Computed values

Ca adatom on freestanding N-doped divacancy graphene with 4 N atoms substituted at the vacancy edge by HSE06+rVV10 on r2SCAN+rVV10 geometries (remark: not checked against measurements; leaving the opening costs more) -> penetration barrier through the sheet from the landing site 2.11 eV
one Pd atom on a free-standing trigonal-prismatic (1H) MoS$_2$ monolayer lacking one S atom in the upper face and the S atom directly beneath it by HSE06+rVV10 on r2SCAN+rVV10 geometries (remark: not checked against measurements) -> penetration barrier through the sheet from the landing site 3.83 eV
one Nb atom on free-standing monolayer 1H-MoS2 with one Mo vacancy by r2SCAN+rVV10 (remark: not checked against measurements; the atom falls into the opening, which then holds it; leaving the opening costs more) -> penetration barrier through the sheet from the landing site 0.00 eV
Pt adatom on free-standing O-doped 1H-MoSe$_2$ monolayer (one upper-face Se replaced by O) by HSE06+rVV10 on r2SCAN+rVV10 geometries (remark: not checked against measurements) -> E$_b$(top→bottom) through the sheet, referenced to the landing site 1.67 eV, E$_a$ for penetration of the sheet from below, from the landing site 1.95 eV
one Mo atom on a free-standing octahedral (1T) ZrS$_2$ monolayer missing one S atom from its upper face by rev-vdW-DF2 on r2SCAN+rVV10 geometries (remark: not checked against measurements; the top is a crossing of two electronic states; assumes that the spin changes freely) -> E$_b$(top→bottom) through the sheet, referenced to the landing site 1.60 eV, E$_a$ for penetration of the sheet from below, from the landing site 2.27 eV
one Bi atom on free-standing monolayer 1H-MoS2 with Re in place of one Mo by HSE06+rVV10 on r2SCAN+rVV10 geometries (remark: not checked against measurements; assumes that the spin changes freely) -> penetration barrier through the sheet from the landing site 5.98 eV
Cl/graphene (single atom, free-standing sheet, C₆-ring vacancy with its 6 edge atoms replaced by N) by r2SCAN+rVV10 (remark: r2SCAN+rVV10 missed the one such barrier measured) -> penetration barrier through the sheet from the landing site 0.61 eV, transition-state energy E$_{TS}$ for penetration (isolated-atom reference) 0.03 eV, energy relative to ½ Cl2 (at the transition state for passing through) 1.32 eV
one Al atom on free-standing monolayer 1H-WS2 with two neighbouring empty S columns by rev-vdW-DF2 on r2SCAN+rVV10 geometries (remark: not checked against measurements; leaving the opening costs more) -> penetration barrier through the sheet from the landing site 1.37 eV
Ru/1H-MoSe$_2$ monolayer with one upper-face Se monovacancy (one Ru atom, no substrate) by r2SCAN+rVV10 (remark: not checked against measurements; from below, a trap on the path costs more to leave; assumes that the spin changes freely) -> E$_b$(top→bottom) through the sheet, referenced to the landing site 3.07 eV, E$_a$ for penetration of the sheet from below, from the landing site 0.65 eV
one Ru atom on free-standing graphene with a 21.8° tilt boundary of pentagons and heptagons by rev-vdW-DF2 on r2SCAN+rVV10 geometries (remark: not checked against measurements) -> penetration barrier through the sheet from the landing site 4.12 eV
Au on free-standing pristine 1L 1H-WSe$_2$ under +2% biaxial strain (tensile) by rev-vdW-DF2 on r2SCAN+rVV10 geometries (remark: not checked against measurements) -> penetration barrier through the sheet from the landing site 3.20 eV
single Ru atom on freestanding pristine hexagonal bilayer SiO$_2$ by r2SCAN+rVV10 (remark: not checked against measurements) -> penetration barrier through the sheet from the landing site 0.30 eV
one Co atom on free-standing pristine monolayer 1H-MoTe2 by r2SCAN+rVV10 (remark: not checked against measurements; a trap on the path costs more to leave) -> penetration barrier through the sheet from the landing site 0.91 eV
one Pd atom on a free-standing trigonal-prismatic (1H) MoTe$_2$ monolayer lacking one Te atom in the upper face and the Te atom directly beneath it by r2SCAN+rVV10 (remark: not checked against measurements; leaving the opening costs more) -> penetration barrier through the sheet from the landing site 1.11 eV
one Sb atom on a free-standing octahedral (1T) TiS$_2$ monolayer missing one S atom from its upper face by HSE06+rVV10 on r2SCAN+rVV10 geometries (remark: not checked against measurements) -> E$_b$(top→bottom) through the sheet, referenced to the landing site 2.98 eV, E$_a$ for penetration of the sheet from below, from the landing site 2.26 eV
isolated Ir atom on free-standing monolayer 1H-MoS$_2$ with one ring bounded by three vacant S columns by rev-vdW-DF2 on r2SCAN+rVV10 geometries (remark: not checked against measurements; may not be converged; leaving the opening costs more) -> penetration barrier through the sheet from the landing site 0.45 eV, trans-sheet penetration energy barrier measured from the deepest adsorption or binding site 0.46 eV
one Sn atom on free-standing monolayer 1H-MoS$_2$ with O substituting both S atoms of one column by r2SCAN+rVV10 (remark: not checked against measurements; assumes that the spin changes freely) -> penetration barrier through the sheet from the landing site 5.54 eV
one V atom on unsupported monolayer h-BN with one missing N atom by r2SCAN+rVV10 (remark: not checked against measurements; the top is a crossing of two electronic states; a trap on the path costs more to leave; from below, a trap on the path costs more to leave; assumes that the spin changes freely; leaving the opening costs more) -> E$_b$(top→bottom) through the sheet, referenced to the landing site 1.73 eV, E$_a$ for penetration of the sheet from below, from the landing site 1.73 eV
Na adatom on free-standing O-doped 1H-WSe$_2$ monolayer (one upper-face Se replaced by O) by RPBE on r2SCAN+rVV10 geometries (remark: not checked against measurements) -> E$_b$(top→bottom) through the sheet, referenced to the landing site 5.66 eV, E$_a$ for penetration of the sheet from below, from the landing site 5.25 eV
one Pt atom on free-standing graphene with a Stone-Wales defect by HSE06+rVV10 on r2SCAN+rVV10 geometries (remark: not checked against measurements; assumes that the spin changes freely) -> penetration barrier through the sheet from the landing site 4.70 eV
one Ir atom on free-standing pristine monolayer InSe by r2SCAN+rVV10 (remark: not checked against measurements; a trap on the path costs more to leave) -> penetration barrier through the sheet from the landing site 0.73 eV
Pt/1H-MoS$_2$ monolayer with one upper-face S monovacancy (one Pt atom, no substrate) by RPBE on r2SCAN+rVV10 geometries (remark: not checked against measurements; assumes that the spin changes freely) -> E$_b$(top→bottom) through the sheet, referenced to the landing site 5.88 eV, E$_a$ for penetration of the sheet from below, from the landing site 3.48 eV
one Ti atom on free-standing monolayer h-BN with a 21.8° tilt boundary of pentagons and heptagons, with B-B bonds by rev-vdW-DF2 on r2SCAN+rVV10 geometries (remark: not checked against measurements; assumes that the spin changes freely) -> E$_b$(top→bottom) through the sheet, referenced to the landing site 1.93 eV, E$_a$ for penetration of the sheet from below, from the landing site 2.03 eV
one Y atom on free-standing monolayer 1H-MoS2 with two neighbouring S vacancies in the upper face by r2SCAN+rVV10 (remark: not checked against measurements; the top is a crossing of two electronic states) -> E$_b$(top→bottom) through the sheet, referenced to the landing site 5.02 eV, E$_a$ for penetration of the sheet from below, from the landing site 3.37 eV
single Ca adatom on a free-standing h-BN monolayer containing a divacancy by r2SCAN+rVV10 (remark: not checked against measurements; leaving the opening costs more) -> penetration barrier through the sheet from the landing site 2.25 eV
one Mg atom on free-standing monolayer 1T-HfS2 with one S vacancy in the upper face by rev-vdW-DF2 on r2SCAN+rVV10 geometries (remark: not checked against measurements; may not be converged; assumes that the spin changes freely) -> E$_b$(top→bottom) through the sheet, referenced to the landing site 2.90 eV, E$_a$ for penetration of the sheet from below, from the landing site 2.21 eV
one Sc atom on free-standing monolayer h-BN with a six-atom hole (one ring) whose 6 rim atoms each carry one H by HSE06+rVV10 on r2SCAN+rVV10 geometries (remark: not checked against measurements) -> penetration barrier through the sheet from the landing site 0.69 eV
one Li atom on free-standing monolayer 1H-WSe2 with two Se vacancies, one in each face and as close as they can be by r2SCAN+rVV10 (remark: not checked against measurements; the path crosses beside the opening) -> penetration barrier through the sheet from the landing site 3.52 eV
one Bi atom on free-standing graphene with a divacancy whose 4 rim atoms are alternately substituted by N and O by RPBE on r2SCAN+rVV10 geometries (remark: not checked against measurements; the highest hop lies on one face, not in the crossing) -> penetration barrier through the sheet from the landing site 1.39 eV
one In atom on free-standing pristine monolayer GaS by r2SCAN+rVV10 (remark: not checked against measurements) -> penetration barrier through the sheet from the landing site 2.92 eV
single Cs atom on freestanding pristine hexagonal bilayer SiO$_2$ by RPBE on r2SCAN+rVV10 geometries (remark: not checked against measurements) -> penetration barrier through the sheet from the landing site 3.58 eV
one Mo atom on free-standing graphene with a single C vacancy under 4% biaxial tensile strain by rev-vdW-DF2 on r2SCAN+rVV10 geometries (remark: not checked against measurements; leaving the opening costs more) -> penetration barrier through the sheet from the landing site 2.79 eV